Computed values

Within RPBE//rev-vdW-DF2, SiH2Cl2 adsorbed on Si-terminated tetragonal WSi2(112) precovered with 18.5 W per nm² (1.24 nm² cell) (remark: the same calculation in rev-vdW-DF2 missed its lab check on clean surfaces; the surface itself rearranges; an adsorbed state may be short-lived; it may split as it lands; the layer is metastable; it binds differently on the clean surface) is found to have an adsorption energy penalty vs. the clean surface (positive = weaker binding) of -2.99 eV.

Within r2SCAN ΔSCF on r2SCAN+rVV10 geometries, a surface O atom (bonded to Si, and to Sb of the adsorbate; 0.4 Å below the adsorbate-free surface's top heavy atom) beside the adsorbed product of the step O-Sb(OEt)2* + Sb(SiMe3)3 → O-Sb(OEt)(Sb(SiMe3)2)* + SiMe3(OEt) (earlier: Sb(OEt)3 binds at O-H and loses OEt as EtOH) on (101) surface of α-cristobalite SiO2 with a single-silanol density of 4.9 nm⁻² (0.61 nm⁻² coverage) (remark: its lab check passed, but had no case like this; the product may have lower forms; less sure, as electrons probably drifted into a level that the hole pulls down) is found to have a BE(O 1s) relative to E_vac of the surface prior to adsorption (single-line experimental calibration) of 536.70 eV, an O 1s core-level shift with respect to the substrate line of -1.27 eV and a ΔBE_final(O 1s) vs. substrate peak of -0.95 eV.

Within PBEsol on HSE06 geometries, a zirconium substitutional on hafnium neighboring the oxygen self-interstitial in m-HfO2 (charge -1, spin 1/2, about C1 symmetry, nucleus: Hf with 8 O at 2.06 to 2.31 Å, 2.1 Å from the atom with the most spin) (remark: this charge is never the stable one; the isotropic part lacks core polarization) is found to have a Hf-177 isotropic HFCC of -20.8 MHz and a dipolar ¹⁷⁷Hf hyperfine coupling constant T (A∥ = a_iso + 2T) of -0.50 MHz.

Within r2SCAN, an O atom (bonded to 1 In and 2 Ga; 2.95 Å from the defect) at an O vacancy (charge +2; the missing O was bonded to 2 In and 1 Ga; nearest metals Ga at 2.3 Å, In at 2.5 Å, Zn at 2.6 Å, In at 2.9 Å and Zn at 3.2 Å) in amorphous InGaZnO4 (cooled at 3 K/ps) (remark: such values missed their lab check; a learned potential made the glass; includes a lasting rearrangement of the glass) is found to have a ¹⁷O NMR quadrupolar coupling parameter C_Q of 5.04 MHz and a η_Q of 0.28.